First-principles data

MACE-MPA-0 (machine-learned potential) predicts that the (001) facet of NiNbO$_{4}$ (space group C2/m) (d$_{slab}$ = 12.2 Å) has a surface formation energy of 0.67 J m-2.

HSE06 hybrid DFT predicts that the (010) facet of Ca$_{2}$ScOsO$_{6}$ (space group P2$_{1}$/c) (d$_{slab}$ = 11.2 Å) (remark: not the ground state) has a surface formation energy of 1.49 J m-2.

HSE06 hybrid DFT predicts that the (110) facet of Ti$_{5}$Te$_{4}$ (space group I4/m) (d$_{slab}$ = 21.4 Å) (remark: doubtful: it includes the strain energy of another functional's geometry) has a surface formation energy of 0.38 J m-2.

DFT-LDA gives the (110) facet of ScTiCo$_{2}$ (space group Fm$\bar{3}$m) (d$_{slab}$ = 8.5 Å) (remark: doubtful: it includes the strain energy of another functional's geometry) a surface formation energy of 2.07 J m-2.